DFT results

| Crystal | Case | Method | Result |
|---|---|---|---|
| gaseous PdMe | name: methylpalladium | ωB97M-V//ωB97X-D3(BJ) | Pd 4d share of the extra electron's orbital in the relaxed anion 37 %; Pd 5s share of the extra electron's orbital in the relaxed anion 29 %; C 2p share of the extra electron's orbital in the relaxed anion 23 %; share of the extra electron's orbital in the relaxed anion that lies outside the free atoms' occupied shells 10 %; root-mean-square radius of the extra electron's orbital in the relaxed anion 1.9 Å |
| gaseous PdOF | name: fluorooxopalladium | ωB97M-V//ωB97X-D3(BJ) | Pd 4d share of the extra electron's orbital in the relaxed anion 48 %; O 2p share of the extra electron's orbital in the relaxed anion 18 %; Pd 5s share of the extra electron's orbital in the relaxed anion 15 %; share of the extra electron's orbital in the relaxed anion that lies outside the free atoms' occupied shells 16 %; root-mean-square radius of the extra electron's orbital in the relaxed anion 1.5 Å |
| gaseous Pd(OH)2 | name: dihydroxopalladium | ωB97M-V//ωB97X-D3(BJ) | Pd 4d share of the extra electron's orbital in the relaxed anion 55 %; O 2p share of the extra electron's orbital in the relaxed anion 17 %; Pd 5s share of the extra electron's orbital in the relaxed anion 14 %; share of the extra electron's orbital in the relaxed anion that lies outside the free atoms' occupied shells 13 %; root-mean-square radius of the extra electron's orbital in the relaxed anion 1.5 Å |
| gaseous Pd(OAc)2 | name: bis(acetato)palladium | ωB97M-V//ωB97X-D3(BJ) | Pd 4d share of the extra electron's orbital in the relaxed anion 65 %; O 2p share of the extra electron's orbital in the relaxed anion 30 %; root-mean-square radius of the extra electron's orbital in the relaxed anion 1.6 Å |
| gaseous PdCl2(PMe3) | name: dichloro(trimethylphosphine)palladium | ωB97M-V//ωB97X-D3(BJ) | Pd 4d share of the extra electron's orbital in the relaxed anion 44 %; Cl 3p share of the extra electron's orbital in the relaxed anion 24 %; P 3p share of the extra electron's orbital in the relaxed anion 15 %; P 3s share of the extra electron's orbital in the relaxed anion 8 %; share of the extra electron's orbital in the relaxed anion that lies outside the free atoms' occupied shells 5 %; root-mean-square radius of the extra electron's orbital in the relaxed anion 2.1 Å |